Relaxed structures from a DFT study of Pt(CH2)(CH3)(cod) adsorbed on Pt(111)

They can include metastable forms and reference structures, such as a clean host or a free molecule. Learned potentials proposed many of the starting structures, and made any amorphous part.

A slab (C10H17Pt101), relaxed in rev-vdW-DF2 with the first 50 atoms held:
128
Lattice="13.9799 0 0 -6.99 12.107 0 0 0 27.5" pbc="T T F"
Pt 0 0 6
Pt 2.796 0 6
Pt 5.592 0 6
Pt 8.388 0 6
Pt 11.184 0 6
Pt -1.398 2.421 6
Pt 1.398 2.421 6
Pt 4.194 2.421 6
Pt 6.99 2.421 6
Pt 9.786 2.421 6
Pt -2.796 4.843 6
Pt 0 4.843 6
Pt 2.796 4.843 6
Pt 5.592 4.843 6
Pt 8.388 4.843 6
Pt -4.194 7.264 6
Pt -1.398 7.264 6
Pt 1.398 7.264 6
Pt 4.194 7.264 6
Pt 6.99 7.264 6
Pt -5.592 9.686 6
Pt -2.796 9.686 6
Pt 0 9.686 6
Pt 2.796 9.686 6
Pt 5.592 9.686 6
Pt 0 1.614 8.283
Pt 2.796 1.614 8.283
Pt 5.592 1.614 8.283
Pt 8.388 1.614 8.283
Pt 11.184 1.614 8.283
Pt -1.398 4.036 8.283
Pt 1.398 4.036 8.283
Pt 4.194 4.036 8.283
Pt 6.99 4.036 8.283
Pt 9.786 4.036 8.283
Pt -2.796 6.457 8.283
Pt 0 6.457 8.283
Pt 2.796 6.457 8.283
Pt 5.592 6.457 8.283
Pt 8.388 6.457 8.283
Pt -4.194 8.878 8.283
Pt -1.398 8.878 8.283
Pt 1.398 8.878 8.283
Pt 4.194 8.878 8.283
Pt 6.99 8.878 8.283
Pt -5.592 11.3 8.283
Pt -2.796 11.3 8.283
Pt 0 11.3 8.283
Pt 2.796 11.3 8.283
Pt 5.592 11.3 8.283
Pt 4.193 0.781 10.543
Pt 7 0.799 10.534
Pt 9.794 0.8 10.536
Pt 12.599 0.785 10.545
Pt 5.593 3.212 10.53
Pt 8.392 3.228 10.538
Pt 11.194 3.213 10.527
Pt -1.388 5.624 10.537
Pt 1.403 5.633 10.541
Pt 4.194 5.626 10.539
Pt 6.998 5.648 10.536
Pt 9.785 5.647 10.537
Pt -2.793 8.047 10.536
Pt 0.006 8.055 10.541
Pt 2.801 8.056 10.541
Pt 5.601 8.056 10.539
Pt -1.392 10.475 10.532
Pt 1.405 10.485 10.537
Pt 4.199 10.478 10.53
Pt 1.404 0.814 10.591
Pt 0.029 3.202 10.583
Pt 2.78 3.196 10.587
Pt 8.391 8.108 10.614
Pt -4.207 10.474 10.575
Pt 7.003 10.492 10.58
Pt 4.229 2.405 12.826
Pt 7.012 2.399 12.834
Pt 9.783 2.398 12.833
Pt 12.56 2.405 12.811
Pt 0.006 4.819 12.841
Pt 2.802 4.817 12.834
Pt 5.595 4.805 12.831
Pt 8.395 4.812 12.84
Pt 11.192 4.807 12.833
Pt -1.379 7.225 12.836
Pt 1.406 7.232 12.84
Pt 4.192 7.231 12.835
Pt 6.975 7.197 12.841
Pt 9.815 7.202 12.845
Pt -2.74 9.626 12.807
Pt 0.029 9.656 12.834
Pt 2.791 9.657 12.836
Pt 5.549 9.652 12.812
Pt -4.101 12.103 12.819
Pt -1.35 12.082 12.826
Pt 1.413 12.084 12.836
Pt 4.189 12.079 12.829
Pt 13.971 0.001 12.871
Pt 8.378 9.608 13.04
Pt 1.381 2.397 13.113
C 8.08 9.538 15.001
Pt -5.335 11.61 15.01
H 12.559 1.452 15.07
C 1.469 2.475 15.236
H 3.377 1.528 15.336
H 2.01 3.447 15.256
H 7.041 9.426 15.344
H -3.262 9.964 15.388
H -0.406 3.483 15.576
H 8.784 8.911 15.564
H 6.009 11.363 15.728
C 2.375 1.423 15.779
C -3.557 10.864 15.948
H -2.762 11.614 15.872
C -0.803 1.415 15.988
C 0.151 2.622 15.978
C 13.696 0.006 16.119
H 12.454 1.553 16.82
H 0.416 2.899 17.017
H -3.771 10.611 16.994
C -6.314 11.67 17.047
C 2.494 1.328 17.303
H 7.613 10.623 17.357
H 3.461 0.859 17.528
H 2.547 2.349 17.722
C 1.378 0.515 17.99
H 0.618 1.186 18.426
H -5.189 12.055 18.831

A slab (C10H17Pt101), relaxed in rev-vdW-DF2 with the first 50 atoms held:
128
Lattice="13.9799 0 0 -6.99 12.107 0 0 0 27.5" pbc="T T F"
Pt 0 0 6
Pt 2.796 0 6
Pt 5.592 0 6
Pt 8.388 0 6
Pt 11.184 0 6
Pt -1.398 2.421 6
Pt 1.398 2.421 6
Pt 4.194 2.421 6
Pt 6.99 2.421 6
Pt 9.786 2.421 6
Pt -2.796 4.843 6
Pt 0 4.843 6
Pt 2.796 4.843 6
Pt 5.592 4.843 6
Pt 8.388 4.843 6
Pt -4.194 7.264 6
Pt -1.398 7.264 6
Pt 1.398 7.264 6
Pt 4.194 7.264 6
Pt 6.99 7.264 6
Pt -5.592 9.686 6
Pt -2.796 9.686 6
Pt 0 9.686 6
Pt 2.796 9.686 6
Pt 5.592 9.686 6
Pt 0 1.614 8.283
Pt 2.796 1.614 8.283
Pt 5.592 1.614 8.283
Pt 8.388 1.614 8.283
Pt 11.184 1.614 8.283
Pt -1.398 4.036 8.283
Pt 1.398 4.036 8.283
Pt 4.194 4.036 8.283
Pt 6.99 4.036 8.283
Pt 9.786 4.036 8.283
Pt -2.796 6.457 8.283
Pt 0 6.457 8.283
Pt 2.796 6.457 8.283
Pt 5.592 6.457 8.283
Pt 8.388 6.457 8.283
Pt -4.194 8.878 8.283
Pt -1.398 8.878 8.283
Pt 1.398 8.878 8.283
Pt 4.194 8.878 8.283
Pt 6.99 8.878 8.283
Pt -5.592 11.3 8.283
Pt -2.796 11.3 8.283
Pt 0 11.3 8.283
Pt 2.796 11.3 8.283
Pt 5.592 11.3 8.283
Pt 1.406 0.807 10.539
Pt 9.792 0.806 10.537
Pt 12.589 0.811 10.54
Pt 0.015 3.225 10.543
Pt 11.183 3.225 10.541
Pt -1.394 5.643 10.542
Pt 1.4 5.641 10.534
Pt 4.198 5.646 10.53
Pt 6.999 5.644 10.537
Pt 9.791 5.638 10.538
Pt -2.786 8.072 10.537
Pt -0.001 8.072 10.536
Pt 2.794 8.068 10.537
Pt 5.601 8.07 10.54
Pt 8.402 8.069 10.54
Pt -4.186 10.496 10.541
Pt 1.405 10.491 10.537
Pt 4.202 10.49 10.542
Pt 6.996 10.492 10.542
Pt 4.207 0.809 10.583
Pt 6.989 0.806 10.58
Pt 2.823 3.21 10.564
Pt 5.596 3.206 10.572
Pt 8.367 3.209 10.577
Pt -1.391 10.519 10.566
Pt 0.006 0.001 12.836
Pt 2.787 -0.001 12.829
Pt 11.204 -0.001 12.834
Pt -1.384 2.421 12.836
Pt 1.414 2.42 12.848
Pt 9.802 2.421 12.842
Pt -2.781 4.838 12.84
Pt 0.008 4.837 12.841
Pt 2.791 4.846 12.822
Pt 8.415 4.849 12.842
Pt 5.606 4.854 12.792
Pt -4.182 7.256 12.834
Pt -1.388 7.253 12.835
Pt 1.407 7.254 12.832
Pt 4.2 7.275 12.824
Pt 7.005 7.273 12.831
Pt -5.584 9.682 12.834
Pt -2.794 9.662 12.824
Pt 0.02 9.66 12.825
Pt 2.811 9.679 12.834
Pt 5.604 9.685 12.838
Pt 1.431 12.096 12.818
Pt 4.2 2.438 12.954
Pt 7.02 2.434 12.953
Pt -1.395 12.066 12.954
H 5.292 5.099 14.863
C 5.596 0.087 14.963
Pt 5.755 2.114 15.276
H 8.097 0.801 15.416
H 2.487 3.275 15.422
H -0.541 11.645 15.384
H -2.342 11.821 15.38
C 5.195 4.564 15.828
H 7.291 4.438 15.896
H 3.247 5.397 15.955
H 3.338 1.152 16.052
C 7.683 1.575 16.075
H 8.342 2.45 16.058
C 3.041 3.294 16.375
C 6.365 4.189 16.427
C 3.853 2.031 16.456
C 3.833 4.614 16.463
H 7.558 1.185 17.092
H 2.272 3.263 17.173
C 4.942 1.798 17.323
H 5.177 0.751 17.533
H 3.942 4.934 17.512
C 6.497 3.787 17.873
H 7.492 3.35 18.025
C 5.418 2.797 18.365
H 6.47 4.702 18.494
H 4.544 3.346 18.745
H 5.822 2.241 19.223

A slab (C10H17Pt101), relaxed in rev-vdW-DF2 with the first 50 atoms held:
128
Lattice="13.9799 0 0 -6.99 12.107 0 0 0 27.5" pbc="T T F"
Pt 0 0 6
Pt 2.796 0 6
Pt 5.592 0 6
Pt 8.388 0 6
Pt 11.184 0 6
Pt -1.398 2.421 6
Pt 1.398 2.421 6
Pt 4.194 2.421 6
Pt 6.99 2.421 6
Pt 9.786 2.421 6
Pt -2.796 4.843 6
Pt 0 4.843 6
Pt 2.796 4.843 6
Pt 5.592 4.843 6
Pt 8.388 4.843 6
Pt -4.194 7.264 6
Pt -1.398 7.264 6
Pt 1.398 7.264 6
Pt 4.194 7.264 6
Pt 6.99 7.264 6
Pt -5.592 9.686 6
Pt -2.796 9.686 6
Pt 0 9.686 6
Pt 2.796 9.686 6
Pt 5.592 9.686 6
Pt 0 1.614 8.283
Pt 2.796 1.614 8.283
Pt 5.592 1.614 8.283
Pt 8.388 1.614 8.283
Pt 11.184 1.614 8.283
Pt -1.398 4.036 8.283
Pt 1.398 4.036 8.283
Pt 4.194 4.036 8.283
Pt 6.99 4.036 8.283
Pt 9.786 4.036 8.283
Pt -2.796 6.457 8.283
Pt 0 6.457 8.283
Pt 2.796 6.457 8.283
Pt 5.592 6.457 8.283
Pt 8.388 6.457 8.283
Pt -4.194 8.878 8.283
Pt -1.398 8.878 8.283
Pt 1.398 8.878 8.283
Pt 4.194 8.878 8.283
Pt 6.99 8.878 8.283
Pt -5.592 11.3 8.283
Pt -2.796 11.3 8.283
Pt 0 11.3 8.283
Pt 2.796 11.3 8.283
Pt 5.592 11.3 8.283
Pt 1.407 0.803 10.537
Pt 12.568 0.803 10.534
Pt 0.008 3.215 10.534
Pt 8.388 3.227 10.514
Pt 11.181 3.216 10.529
Pt -1.391 5.637 10.535
Pt 1.396 5.631 10.526
Pt 4.182 5.641 10.535
Pt 6.987 5.648 10.531
Pt 9.797 5.646 10.533
Pt -2.793 8.069 10.529
Pt -0.006 8.076 10.518
Pt 2.787 8.075 10.534
Pt 5.588 8.068 10.539
Pt 8.39 8.066 10.538
Pt -4.198 10.496 10.529
Pt 4.19 10.492 10.538
Pt 6.987 10.491 10.539
Pt 4.236 0.8 10.643
Pt 9.746 0.79 10.579
Pt 2.832 3.188 10.594
Pt 5.59 3.205 10.569
Pt -1.41 10.526 10.583
Pt 1.391 10.518 10.582
Pt 6.978 0.776 10.655
Pt 1.333 2.408 12.837
Pt 9.813 2.433 12.825
Pt 12.563 2.409 12.833
Pt 7.085 2.474 12.788
Pt -2.792 4.834 12.837
Pt -0.015 4.828 12.842
Pt 2.756 4.875 12.827
Pt 5.591 4.878 12.806
Pt 8.405 4.863 12.821
Pt -1.419 7.223 12.827
Pt 1.392 7.242 12.817
Pt 9.769 7.239 12.834
Pt 4.186 7.268 12.832
Pt 6.98 7.27 12.835
Pt -2.843 9.621 12.805
Pt -0.004 9.607 12.784
Pt 2.794 9.68 12.828
Pt 5.58 9.681 12.836
Pt 8.363 9.666 12.835
Pt -4.218 12.066 12.821
Pt 4.186 12.098 12.829
Pt 6.975 12.093 12.83
Pt 4.108 2.463 12.999
Pt 8.366 0.019 13.101
Pt -1.404 11.951 13.218
H -0.339 9.522 14.892
Pt 5.868 1.899 14.992
C 3.856 2.464 14.999
C 8.417 0.106 15.22
H -2.406 10.735 15.229
H 9.516 0.259 15.263
C -1.464 11.298 15.35
H 3.174 1.69 15.371
H 1.794 10.112 15.425
H 3.67 3.445 15.452
H 5.618 4.456 15.61
H 8.417 2.197 15.664
C -0.337 10.333 15.665
C 1.096 10.863 15.831
C 7.794 1.315 15.869
C 6.105 3.636 16.159
C 5.316 0.328 16.306
H 7.174 3.857 16.259
H 4.248 0.455 16.517
H -0.63 9.786 16.584
H 1.336 10.929 16.908
H 5.635 3.513 17.145
C 7.486 1.16 17.358
C 6.151 0.418 17.584
H 7.42 2.164 17.796
H 8.322 0.657 17.875
H -0.675 11.513 17.993
H 5.558 0.956 18.339

A slab (C10H17Pt101), relaxed in rev-vdW-DF2 with the first 50 atoms held:
128
Lattice="13.9799 0 0 -6.99 12.107 0 0 0 27.5" pbc="T T F"
Pt 0 0 6
Pt 2.796 0 6
Pt 5.592 0 6
Pt 8.388 0 6
Pt 11.184 0 6
Pt -1.398 2.421 6
Pt 1.398 2.421 6
Pt 4.194 2.421 6
Pt 6.99 2.421 6
Pt 9.786 2.421 6
Pt -2.796 4.843 6
Pt 0 4.843 6
Pt 2.796 4.843 6
Pt 5.592 4.843 6
Pt 8.388 4.843 6
Pt -4.194 7.264 6
Pt -1.398 7.264 6
Pt 1.398 7.264 6
Pt 4.194 7.264 6
Pt 6.99 7.264 6
Pt -5.592 9.686 6
Pt -2.796 9.686 6
Pt 0 9.686 6
Pt 2.796 9.686 6
Pt 5.592 9.686 6
Pt 0 1.614 8.283
Pt 2.796 1.614 8.283
Pt 5.592 1.614 8.283
Pt 8.388 1.614 8.283
Pt 11.184 1.614 8.283
Pt -1.398 4.036 8.283
Pt 1.398 4.036 8.283
Pt 4.194 4.036 8.283
Pt 6.99 4.036 8.283
Pt 9.786 4.036 8.283
Pt -2.796 6.457 8.283
Pt 0 6.457 8.283
Pt 2.796 6.457 8.283
Pt 5.592 6.457 8.283
Pt 8.388 6.457 8.283
Pt -4.194 8.878 8.283
Pt -1.398 8.878 8.283
Pt 1.398 8.878 8.283
Pt 4.194 8.878 8.283
Pt 6.99 8.878 8.283
Pt -5.592 11.3 8.283
Pt -2.796 11.3 8.283
Pt 0 11.3 8.283
Pt 2.796 11.3 8.283
Pt 5.592 11.3 8.283
Pt 4.215 0.799 10.539
Pt 7.023 0.797 10.542
Pt 5.598 3.22 10.538
Pt 8.393 3.22 10.533
Pt 11.173 3.235 10.516
Pt 4.198 5.642 10.526
Pt 6.99 5.648 10.534
Pt 9.795 5.651 10.531
Pt -2.771 8.055 10.54
Pt 0.018 8.065 10.545
Pt 2.81 8.07 10.541
Pt 5.604 8.075 10.528
Pt 8.401 8.068 10.536
Pt -4.175 10.484 10.537
Pt -1.38 10.486 10.542
Pt 1.42 10.488 10.547
Pt 1.408 0.809 10.56
Pt 9.829 0.784 10.594
Pt 12.585 0.803 10.559
Pt 0.011 3.244 10.563
Pt 2.785 3.202 10.575
Pt -1.356 5.633 10.59
Pt 1.398 5.634 10.575
Pt 4.215 10.507 10.577
Pt 7.011 10.507 10.558
Pt 4.225 2.401 12.838
Pt 7.009 2.407 12.837
Pt 9.772 2.427 12.828
Pt 12.539 2.492 12.757
Pt 2.85 4.84 12.81
Pt 5.614 4.829 12.833
Pt 8.384 4.842 12.83
Pt 11.168 4.863 12.815
Pt 7.017 7.246 12.832
Pt -4.169 7.26 12.836
Pt -1.363 7.258 12.845
Pt 1.431 7.257 12.836
Pt 4.226 7.255 12.83
Pt 5.638 9.644 12.821
Pt -5.547 9.66 12.835
Pt -2.757 9.666 12.835
Pt 0.038 9.675 12.837
Pt 2.834 9.679 12.841
Pt -4.127 12.074 12.835
Pt -1.359 12.093 12.837
Pt 1.391 2.381 12.913
Pt -6.925 12.079 12.855
Pt 1.433 12.096 12.851
Pt 0.051 4.817 13.067
Pt 4.259 12.092 13.055
C 11.885 0.036 14.978
Pt -0.495 1.48 14.981
H -2.565 4.52 15.011
H 1.938 3.112 15.083
C 0.403 4.589 15.15
H 1.243 5.316 15.191
H 5.272 11.173 15.329
C 0.945 3.25 15.545
H 11.058 0.391 15.613
H -0.992 6.138 15.682
H 7.477 11.177 15.666
H 1.776 0.313 15.783
H 11.047 2.341 15.766
C 0.734 0.074 16.033
C -2.023 4.283 15.96
C -0.743 5.11 15.995
C 11.99 2.791 16.095
H 11.27 4.642 16.755
C 12.772 2.026 16.992
C 1.133 3 17.048
H -0.368 5.197 17.033
H 0.562 0.132 17.114
H 1.858 2.182 17.149
H 12.318 1.108 17.377
H 1.625 3.895 17.477
C -0.129 2.643 17.852
H -0.548 3.534 18.35
H 0.141 1.946 18.657

A slab (C10H17Pt101), relaxed in rev-vdW-DF2 with the first 50 atoms held:
128
Lattice="13.9799 0 0 -6.99 12.107 0 0 0 27.5" pbc="T T F"
Pt 0 0 6
Pt 2.796 0 6
Pt 5.592 0 6
Pt 8.388 0 6
Pt 11.184 0 6
Pt -1.398 2.421 6
Pt 1.398 2.421 6
Pt 4.194 2.421 6
Pt 6.99 2.421 6
Pt 9.786 2.421 6
Pt -2.796 4.843 6
Pt 0 4.843 6
Pt 2.796 4.843 6
Pt 5.592 4.843 6
Pt 8.388 4.843 6
Pt -4.194 7.264 6
Pt -1.398 7.264 6
Pt 1.398 7.264 6
Pt 4.194 7.264 6
Pt 6.99 7.264 6
Pt -5.592 9.686 6
Pt -2.796 9.686 6
Pt 0 9.686 6
Pt 2.796 9.686 6
Pt 5.592 9.686 6
Pt 0 1.614 8.283
Pt 2.796 1.614 8.283
Pt 5.592 1.614 8.283
Pt 8.388 1.614 8.283
Pt 11.184 1.614 8.283
Pt -1.398 4.036 8.283
Pt 1.398 4.036 8.283
Pt 4.194 4.036 8.283
Pt 6.99 4.036 8.283
Pt 9.786 4.036 8.283
Pt -2.796 6.457 8.283
Pt 0 6.457 8.283
Pt 2.796 6.457 8.283
Pt 5.592 6.457 8.283
Pt 8.388 6.457 8.283
Pt -4.194 8.878 8.283
Pt -1.398 8.878 8.283
Pt 1.398 8.878 8.283
Pt 4.194 8.878 8.283
Pt 6.99 8.878 8.283
Pt -5.592 11.3 8.283
Pt -2.796 11.3 8.283
Pt 0 11.3 8.283
Pt 2.796 11.3 8.283
Pt 5.592 11.3 8.283
Pt 1.407 0.807 10.534
Pt 4.205 0.8 10.534
Pt 7.008 0.799 10.533
Pt 9.788 0.81 10.536
Pt 12.589 0.797 10.532
Pt 0.003 3.224 10.536
Pt 2.805 3.229 10.536
Pt 5.6 3.231 10.526
Pt 8.389 3.249 10.532
Pt 11.18 3.239 10.537
Pt 1.399 5.65 10.529
Pt -1.402 5.65 10.54
Pt 4.194 5.66 10.533
Pt -0.005 8.078 10.53
Pt -1.383 10.493 10.514
Pt 6.995 5.683 10.574
Pt 9.78 5.689 10.588
Pt -2.828 8.063 10.553
Pt 2.814 8.082 10.563
Pt 5.614 8.059 10.589
Pt 8.368 8.062 10.633
Pt -4.216 10.479 10.55
Pt 1.444 10.474 10.607
Pt 4.198 10.476 10.568
Pt 7.023 10.47 10.583
Pt 2.814 0.021 12.823
Pt 5.603 0.022 12.834
Pt 8.381 0.033 12.847
Pt 11.194 0.05 12.813
Pt 0.041 0.053 12.838
Pt -1.392 2.441 12.831
Pt 1.409 2.433 12.834
Pt 4.197 2.425 12.831
Pt 6.986 2.427 12.827
Pt 9.789 2.431 12.832
Pt -0.011 4.836 12.831
Pt 2.786 4.831 12.831
Pt 5.575 4.824 12.802
Pt 8.381 4.829 12.828
Pt 11.179 4.848 12.841
Pt 1.37 7.227 12.795
Pt -1.402 7.264 12.819
Pt -2.758 9.721 12.767
Pt -0.035 9.698 12.834
Pt 5.707 9.772 12.787
Pt 4.176 7.232 12.857
Pt 9.766 7.271 13.023
Pt 2.734 9.696 13.042
Pt 6.941 7.258 13.135
Pt -5.532 9.662 13.059
Pt 4.602 9.016 14.942
C 2.57 9.264 15.001
H 7.984 5.221 15.141
H 5.836 6.109 15.104
C -4.285 7.88 15.055
C -4.906 9.251 15.06
H -4.085 9.989 15.052
C 6.635 6.864 15.207
H -3.196 7.991 15.2
H 2.111 8.294 15.247
H 2.218 10.092 15.628
H 7.506 10.578 15.643
C 7.842 6.117 15.786
H 9.965 5.972 15.936
C 9.214 6.779 15.981
H 3.919 11.35 15.955
C 6.078 7.99 16.055
C 8.062 9.743 16.101
C 4.647 10.602 16.297
H 5.648 11.047 16.293
H 7.518 5.712 16.767
H 5.381 7.523 16.784
C 7.083 8.821 16.835
H -5.303 10.22 16.89
H 9.295 7.186 17.007
H 4.386 10.243 17.303
H 7.647 8.122 17.477
H 6.535 9.457 17.545
